First-principles data

Task: estimate the r²SCAN+rVV10 result for 1L SiGeSeTe (SnS-type, top Si/Te, bottom Ge/Se) (uniform switching path, fixed lattice constants, at the barrier top) (remark: not checked against measurements).
Answer: Ge–Te bond distance, Ge coordination number 5 2.68 Å, d_min(Ge–Se) for Ge with CN = 5 2.74 Å, maximum Ge–Se bond length for Ge with coordination number 5 3.19 Å, Si–Se bond distance, Si coordination number 5 2.37 Å, d_min(Si–Te) for Si with CN = 5 2.86 Å and maximum Si–Te bond length for Si with coordination number 5 3.10 Å